{"formula": "BaCoInO4", "sg": "P21", "xc": "r2SCAN+U", "E_f [eV per atom]": -1.96}
{"formula": "Mo3Ge2", "sg": "C2/m", "xc": "DFT (r2SCAN)", "E_f [eV per atom]": -0.07}